DFT results

According to r2SCAN+rVV10, a free-standing (111) slab of polar orthorhombic (Pca21) ZrO2 with 8 cation layers (polar axis ∥ c, uncapped, with in-plane lattice relaxation, areas quoted as cut) (remark: not checked against measurements) has a cation layer 1–2 spacing (numbering from the +P face) of 2.967 Å, a cation layer 2–3 spacing (numbering from the +P face) of 3.003 Å, a cation layer 3–4 spacing (numbering from the +P face) of 3.001 Å, a cation layer 4–5 spacing (numbering from the +P face) of 3.002 Å, a cation layer 5–6 spacing (numbering from the +P face) of 3.001 Å and a cation layer 6–7 spacing (numbering from the +P face) of 3.000 Å.
At the r2SCAN+rVV10 level, a free-standing (100) film of 3 cation layers cut from tetragonal (P42/nmc) Hf0.5Zr0.5O2 (indexed on a 3.6 × 3.6 × 5.2 Å cell, Hf and Zr in alternate planes, bare) (remark: not checked against measurements; the film left that phase as it relaxed, and what it became depends on the search) shows an out-of-plane distance between metal-ion layers 1 and 2, numbered from the termination with the higher vacuum level of 1.646 Å and an out-of-plane distance between metal-ion layers 2 and 3, numbered from the termination with the higher vacuum level of 1.663 Å.
According to r2SCAN+rVV10, a free-standing (001) slab of polar orthorhombic (Pca21) HfO2 with 6 cation layers (26 Å² surface cell with 1 N on the positive face and 1 F on the negative, each in place of one O, polar along [001]) (remark: not checked against measurements) has a cation layer 1–2 spacing (numbering from the +P face) of 2.228 Å, a cation layer 2–3 spacing (numbering from the +P face) of 2.543 Å, a cation layer 3–4 spacing (numbering from the +P face) of 2.494 Å, a cation layer 4–5 spacing (numbering from the +P face) of 2.530 Å and a cation layer 5–6 spacing (numbering from the +P face) of 2.492 Å.